{"formula": "Al1 In1 Sb2", "sg": "No. 160", "case": "point defect Ge_{Al}, +0.75% biaxial strain in the (0001) plane (cubic {111}), 1 in 7 substituted", "xc": "PBEsol", "substitution energy [eV]": 0.99}
{"formula": "Ge1 Si5 W3", "sg": "No. 8", "case": "point defect Ga_{Si} (site 5 of 5), 1 in every 15 substituted", "xc": "PBEsol", "lattice constant a [Å]": 8.550, "lattice constant b [Å]": 3.221, "lattice constant c [Å]": 9.675, "mean distance from the doped site to its 10 nearest neighbours [Å]": 2.651, "change in volume per atom [%]": 0.583}
{"formula": "MgY2Se4", "sg": "Fd-3m", "xc": "B3LYP", "calculated widest gap near the Fermi level [eV]": 2.662, "calculated gap between filled and empty levels [eV]": 2.662}
{"formula": "S4 Sn1 Ti1", "sg": "No. 164", "case": "point defect N_{S} (next to 3 Ti), 1-in-16 doping, with -0.8% equibiaxial strain parallel to (0001)", "xc": "PET-OMat-S+D3(BJ) (machine-learned potential)", "substitution energy [eV]": 1.45}
{"formula": "(010) Ag2 F5 Na3 surface", "sg": "No. 71", "case": "9.7-Å-thick slab", "xc": "HSE06@PBE", "electron affinity [eV]": 3.27}
{"formula": "rutile-type iridium oxide", "case": "point defect Fe_{Ir}, 1 in every 8 substituted", "xc": "PBE", "lattice constant a [Å]": 4.514, "lattice constant c [Å]": 3.147, "mean distance from the doped site to its 6 nearest neighbours [Å]": 1.932, "change in volume per atom [%]": -2.121}
{"formula": "InCu3O2", "sg": "P2", "case": "(100) surface, 4.6 Å film", "xc": "PBE", "ionization potential [eV]": 4.36}
{"formula": "Ge1 Pd1 Pt1 Si1", "sg": "No. 31", "case": "point defect Vac_{Pd}×, 32-atom supercell, referenced to the pure elements", "xc": "PBEsol", "formation energy [eV]": 1.53}
{"formula": "tungsten mononitride (WN)", "sg": "No. 186", "case": "(10-10) face, 10.0-Å-thick slab", "measured": "WN (phase not stated): work function = 5 eV (capacitor top electrode material)", "xc": "r2SCAN+rVV10", "work function [eV]": 4.92}
{"formula": "(010) H1 Ta1 V1 surface", "sg": "No. 8", "case": "8.1-Å-thick slab", "xc": "PET-OMAD-S (machine-learned potential)", "surface energy [J/m²]": 2.51}
{"formula": "C2 Ta1 Ti1", "sg": "No. 166", "case": "point defect Cl_{C}, 1 in every 14 substituted", "xc": "r²SCAN", "substitution energy [eV]": 2.00}
{"formula": "NaLiAsPN4", "sg": "I-4", "case": "(100) surface, 4.9 Å film", "xc": "PET-MAD-S 1.6 (machine-learned potential)", "surface energy [J/m²]": 1.50}